Simulation summary

r2SCAN-D4//PBE0-D3(BJ) predicts that the gas-phase reaction Al(iPr-amd)Cl2 → Al(iPr-amd)Cl + Cl (iPr-amd: N,N'-diisopropylacetamidinate) (remark: not checked against measurements) has a reaction enthalpy at 298 K of 513.1 kJ/mol.
r2SCAN+rVV10//rev-vdW-DF2 gives the acetylacetonate detachment step Al(C5H7O2)I* → AlI* + C5H7O2* on CoAl(110) (Al/Co-terminated) (acac: acetylacetonate) (remark: this method puts whole depositions too far uphill; a pose with a barely broken bond is lower; the slab's lower magnetic state isn't used) a reaction energy (each species adsorbed separately) of 0.49 eV.
LAK with a full core hole on r2SCAN geometries gives the O atom (of those within 4 Å) whose 1s level changes most at an O vacancy (charge 0) in non-crystalline In–Ga–Zn oxide with [In]:[Ga]:[Zn] = 1:3:2 (remark: such values missed their lab check; a learned potential made the glass) an onset of the O K-edge absorption (where the cross-section reaches 0.25 Mb, with 1 eV broadening, calibrated to ZnO's measured peak, mean over 16 sites) of 532.27 eV, an onset of the O K-edge absorption (where the cross-section reaches 0.25 Mb, with 1 eV broadening, calibrated to ZnO's measured peak, lowest of 16 sites) of 531.41 eV, an onset of the O K-edge absorption (where the cross-section reaches 0.25 Mb, with 1 eV broadening, calibrated to ZnO's measured peak, highest of 16 sites) of 532.90 eV, a scatter (1σ) of the onset of the O K-edge absorption (over 16 sites) of 0.41 eV, an onset of the O K-edge absorption (where the cross-section reaches 0.25 Mb, with 1 eV broadening, calibrated to ZnO's measured peak, mean over the 4 sites where it's bonded to 2 Ga and 1 Zn) of 532.61 eV and an onset of the O K-edge absorption (where the cross-section reaches 0.25 Mb, with 1 eV broadening, calibrated to ZnO's measured peak, mean over the 3 sites where it's bonded to 1 Ga and 3 Zn) of 532.01 eV.
HSE06 gives a Si dangling bond (backed by two O and one Ge) with added OH near the interface of SiO2 on Ge(001) (1.1 Å from interface 2 on the amorphous SiO₂ side) (remark: one site in one model; the site was built around H, so may be tight; a lower structure may be missing; not checked against measurements) a binding energy (positive if bound) relative to a free OH radical (Fermi level at the VBM of Ge) of 4.28 eV, a binding energy (positive if bound) relative to a free OH radical (Fermi level at mid-gap of Ge) of 4.61 eV and a binding energy (positive if bound) relative to a free OH radical (Fermi level at the CBM of Ge) of 4.94 eV.
RPBE//rev-vdW-DF2 predicts that ZnCl* → Zn* + Cl* on Co(0001) (remark: no saddle was found on the path) has an energy of the proposed path's top above the adsorbed reactant of 0.50 eV.
HSE06 gives a nearest-neighbor Hᵢ–N_O pair in bixbyite yttrium(III) oxide (lowest-energy configuration for each charge state) (remark: the pair may not be bound; not checked against measurements) a change in formation energy at a hydrostatic volume change of -1.5% (charge -2, Fermi level at the valence band top) of 118 meV, a change in formation energy at a hydrostatic volume change of +1.5% (charge -2, Fermi level at the valence band top) of -117 meV, a change in formation energy at -2% biaxial strain in the (001) plane in the most favourable orientation (charge -2, Fermi level at the valence band top) of 107 meV, a change in formation energy at +2% biaxial strain in the (001) plane in the most favourable orientation (charge -2, Fermi level at the valence band top) of -257 meV, a change in formation energy at -1% strain under uniaxial stress along [110] in the most favourable orientation (charge -2, Fermi level at the valence band top) of 1 meV and a change in formation energy at +1% strain under uniaxial stress along [110] in the most favourable orientation (charge -2, Fermi level at the valence band top) of -66 meV.
PBE0-D3(BJ)//ωB97X-D3(BJ) gives gaseous Nb(O)H2⁺ (triplet, rearranged, cation of: dihydridooxoniobium) (remark: a ground state's spin is unsure) an electronic energy of the singlet relative to the triplet of 0.19 eV.
r2SCAN+rVV10 gives a wurtzite-phase AlN(0001) layer between two tungsten (110) contacts held at the same potential (8 cation planes thick, bcc W strained to fit the film, abrupt single-domain model, planes counted from the interface that the polarization points away from) (remark: not checked against measurements) an out-of-plane polar cation-anion offset in cation plane 7 of 0.60 Å and an out-of-plane polar cation-anion offset in cation plane 8 of 0.64 Å.
r2SCAN+rVV10 predicts that wurtzite-structure AlN containing 16.7 at.% calcium and 16.7 at.% silicon relative to total cations ((0001) epitaxial film, +1% biaxial strain, alloy modeled by one Al₃₂Ca₈Si₈N₄₈ SQS) (remark: not checked against measurements) has a longitudinal sound speed along c at open circuit of 9.66 km/s.
transition-state theory on optB88-vdW//r2SCAN+rVV10 gives the reaction O-H* + Ru(EtCp)2 → O-Ru(EtCp)* + EtCpH (Ru(EtCp)2 = bis(ethylcyclopentadienyl)ruthenium) at a full inhibitor layer of tris(dimethylamino)(methyl)silane (bound by SiMe(NMe2)3 + H* → SiC5H15N2* + C2H7N; 1.4 per nm²), less one molecule per cell, on amorphous SiO₂ surface bearing 4.1 OH groups per nm² (surface cell area 1.45 nm², p = 10 Pa) (remark: not checked against measurements; one patch of a glass that a learned potential made; the slab has a lower form; with estimated vibrations) a Arrhenius activation energy of the reaction from the adsorbed state (250 °C) of 1.87 eV, a log10 of the rate constant of the reaction from the adsorbed state in s⁻¹ (250 °C) of -5.3, a log10 of the reverse rate constant in s⁻¹ (250 °C) of 1.1, a Arrhenius activation energy of desorption of the gaseous product (250 °C) of 2.04 eV, a log10 of the rate constant of desorption of the gaseous product in s⁻¹ (250 °C) of -3.5 and a log10 of the forward rate per site in s⁻¹, ignoring the reverse reaction (250 °C) of -6.5.
PBEsol gives the band of the bend of SiH bonded to three Si (mixed with the symmetric Si-C stretch of CH3 bonded to Si; 3 modes per cell) at the reacting site after the step Si-H* + SiMe3Cl → Si-SiMe3* + HCl on 2×1-reconstructed (100) face of silicon with one hydrogen atom chemisorbed on every dimer atom (1.2 nm² supercell) (remark: not checked against measurements; the product may have lower forms) an infrared intensity (per cell, field normal to the surface) of 4.8 km/mol.
RPBE//rev-vdW-DF2 gives the reaction SiFI2* → SiFI* + I* on Co/Si-terminated CoSi(100) (remark: not checked against measurements) a reaction energy (each species adsorbed separately) of -0.01 eV.
r2SCAN ΔSCF on HSE06 geometries gives an O atom (bonded to 2 Zr at 2.02 to 2.12 Å and 1 Hf at 2.12 Å; 2.1 Å into the orthorhombic Hf0.5Zr0.5O2 from the interface) in a stack of orthorhombic Hf₀.₅Zr₀.₅O₂(100) slab supported on non-crystalline Al₂O₃ (remark: atoms' shifts narrowly missed their lab check; one small model of the interface; the alloy is an ordered stand-in) a core-level O 1s binding-energy shift (relative to the mean line inside the orthorhombic Hf0.5Zr0.5O2) of -0.32 eV.
HSE06 on r2SCAN geometries gives an O atom (bonded to 3 Ga and 1 Zn; to 2 Ga and 1 Zn without the defect; 3.52 Å from the defect) at interstitial H (charge -1; as a hydroxyl; nearest metals Ga at 2.4 Å, Zn at 2.4 Å, Ga at 2.7 Å, Ga at 2.8 Å and Ga at 2.8 Å) in amorphous Ga-Zn oxide (Ga:Zn = 1:1) (remark: such values missed their lab check; a learned potential made the glass; metals trap two of the electrons, and in HSE06 such forms are almost never as stable as charge +1; includes a lasting rearrangement of the glass; the sign means little, as η is near 1) a quadrupole coupling C_Q of ¹⁷O of 2.90 MHz.
ωB97M-V//ωB97X-D3(BJ) gives the vapor-phase oxidative addition (OA) step RhH(CO)₃ + NH₃ → RhH₂(NH₂)(CO)₃ (remark: this method missed its lab check on activation energies) an activation enthalpy at 298 K (from separated reactants, singlet path) of 149.5 kJ/mol.
r²SCAN predicts that P substitution for Si at the (112)[1-10] symmetric tilt GB in C11b-type MoSi₂ (Si-site substitution at the site of greatest compression, GB area per solute 0.82 nm²) (remark: not checked against measurements) has a segregation energy from a substitutional site in bulk MoSi2 (negative if bound) of -0.08 eV.